Q: What does r²SCAN + spin-orbit coupling give for Cd2Zn2TeSe3 (space group C2)?
A: The intrinsic σ/τ along the most conductive axis at 600 K is 3.9e-05 ×10¹⁸ per Ω m s, the intrinsic σ/τ along the most conductive axis at 900 K is 0.0034 ×10¹⁸ per Ω m s, the undoped electrical conductivity over relaxation time along the second principal axis at 600 K is 3.7e-05 ×10¹⁸ per Ω m s, the undoped electrical conductivity over relaxation time along the second principal axis at 900 K is 0.0032 ×10¹⁸ per Ω m s, the undoped σ/τ along the least conducting axis at 600 K is 3.6e-05 ×10¹⁸ per Ω m s and the undoped σ/τ along the least conducting axis at 900 K is 0.0031 ×10¹⁸ per Ω m s.

Q: What does r²SCAN + spin-orbit coupling give for holes in Bi3AsSe3 (space group P21/m) (remark: The undoped crystal's own electrons and holes change the coefficient by 10 μV/K or more up to 10¹⁹ per cm³ at 300 K, up to 10²⁰ at 600 K and up to 10²⁰ at 900 K, and the second set's often at heavier doping and lower temperature too. Those values, of which some even have their sign reversed, hang on the gap, and on giving electrons and holes the same relaxation time. r2SCAN usually makes a gap too narrow. HSE06 gives these bands a gap of 0.04 eV)?
A: The Seebeck coefficient (1e+18 cm⁻³ doping, 300 K) is 51 uV/K, the Seebeck coefficient (1e+19 cm⁻³ doping, 300 K) is 150 uV/K, the Seebeck coefficient (1e+20 cm⁻³ doping, 300 K) is 79 uV/K and the Seebeck coefficient (1e+21 cm⁻³ doping, 300 K) is 42 uV/K.